DFT results

According to PBE+D3, K4HI3 (P4/mmm) has a lowest q = 0 optical phonon frequency ν_opt (minus sign if imaginary) of -173.8 cm^-1.
According to PBEsol, rhombohedral ScGa2Al2N5 (R3m) (at 10 GPa) (remark: doubtful) has an electron band mass of 1.52 m0.
At the PET-OMat-S (machine-learned potential) level, tetragonal ZrCoNiSi2 (I-4m2) shows a mean atomic volume of 13.6 Å^3/atom.
At the PBE level, orthorhombic NaY2Zn8In (Pmm2) (+1.6% uniaxial strain along [001]) shows an a of 4.471 Å, a unit-cell edge length b of 6.648 Å, a lattice parameter c of 7.896 Å, a mass density of 5.933 g/cm³, a mean NN distance of 2.749 Å and a distance from zinc to the closest atom in its first coordination shell of 2.583 Å.